Calculated properties

## Nb$_{5}$W$_{4}$ in I4/mmm, tetragonal, (001) in-plane biaxial strain of -0.5%
LAK results
calculated electronic band gap: 0.00 eV

## C$_{5}$H$_{8}$F$_{4}$N$_{2}$O in C2/c, monoclinic, +1.5% equibiaxial strain in (001), other strain components zero
r2SCAN+rVV10 results
calculated electronic band gap: 4.84 eV

## C$_{5}$FeO$_{5}$ in C2/c, monoclinic, pressurized to 1 GPa
HSE06+D3 results
calculated electronic band gap: 4.82 eV

## La$_{2}$AsBi in R$\bar{3}$m, rhombohedral
SG4 results
calculated electronic band gap: 0.00 eV

## LaCuSe in P4/nmm, tetragonal, using the LaAuSe cell parameters
DFT (PBEsol) results
calculated electronic band gap: 0.00 eV

## cubic ScPb2TaO6 in Fm-3m, at 6 GPa
B3PW91 results
calculated electronic band gap: 4.42 eV

## C$_{6}$H$_{7}$N$_{3}$OS in P2$_{1}$/c, monoclinic
DFT-LDA results
calculated electronic band gap: 2.44 eV

## BiTe in P6$_{3}$/mmc, hexagonal
HSE06 hybrid DFT results
calculated electronic band gap: 0.00 eV

## Nb$_{2}$Co$_{2}$SiGe in P$\bar{4}$m2, tetragonal, uniaxial [001] strain of +2.4%, laterally clamped
DD-r2SCANH results
calculated electronic band gap: 1.36 eV

## Mg$_{2}$Cd$_{3}$Se$_{3}$Te$_{2}$ in R3m, rhombohedral, (10$\bar{1}$0) in-plane biaxial strain of -3%
HSE06 hybrid DFT results
calculated electronic band gap: 1.14 eV

## La$_{3}$YLu$_{2}$O$_{9}$ in P3m1, trigonal
r2SCAN meta-GGA results
calculated electronic band gap: 4.13 eV

## TaNb$_{2}$MoC$_{4}$ in P$\bar{1}$, triclinic, P$\bar{1}$ configuration
HSE06 hybrid DFT results
calculated electronic band gap: 0.00 eV

## Ga2F3 in C2/m, at 8 GPa
GLLB-SC results
calculated electronic band gap: 2.87 eV

## SbP$_{5}$ in Cm, monoclinic, (001) in-plane biaxial strain of -1.5%
HSE06+D3(BJ) results
calculated electronic band gap: 0.00 eV

## NaLaTi$_{2}$O$_{6}$ in P4/mmm, tetragonal, -1.6% axial strain in the [110] direction
DFT (PBEsol) results
calculated electronic band gap: 2.01 eV

## SrCa$_{3}$Hf$_{4}$Sb$_{8}$ in R$\bar{3}$m, rhombohedral, pressurized to 6 GPa
vdW-DF results
calculated electronic band gap: 0.00 eV